| formula | symmetry | functional | K_0 [GPa] | experiment |
|---|---|---|---|---|
| KCo2Ge2 | I4/mmm | r2SCAN | 17 | - |
| Cu8Al | I4/mmm | r2SCAN | 158 | - |
| orthorhombic CuHfRbTe3 | Cmcm | r2SCAN+rVV10 | 31 | - |
| orthorhombic AlO4Ta | Cmmm | r2SCAN | 238 | - |
| tetragonal AlBCu2Te4 | I-4 | r2SCAN | 64 | - |
| hexagonal MoN4V3 | P-6m2 | r2SCAN | 360 | - |
| Cu2HgO4 | I41/a | r2SCAN+U | 142 | - |
| cubic BeIr2Se4 | Fd-3m | r2SCAN | 101 | - |
| orthorhombic O6SrV2 | Pnma | r2SCAN | 84 | - |
| CuMoO4 | P-1 | r2SCAN+U | 87 | CuMoO4 (γ, P-1): bulk modulus 68 GPa (powder, third-order Birch-Murnaghan fit, B0' = 3.1, high-pressure XRD) |
| trigonal Co2NiSb3YZr2 | P3m1 | r2SCAN | 126 | - |
| rhombohedral AgGe2SbTe4 | R3m | r2SCAN+rVV10 | 47 | - |
| trigonal As4Ca3Cu2Mg2 | P-3m1 | r2SCAN | 63 | - |
| hexagonal MgO | P63/mmc | r2SCAN | 166 | MgO (Fm-3m): bulk modulus 162.8 GPa (298 K, isothermal) |
| ScIr3B4 | P63/m | r2SCAN | 275 | - |
| rhombohedral Al5Nb | R32 | PBEsol | 111 | - |